First-principles data

We ran MACE-MPA-0 (machine-learned potential) on Ga₂InScS₆ (space group #44) and found that its atomic volume is 22.1 Å³ per atom.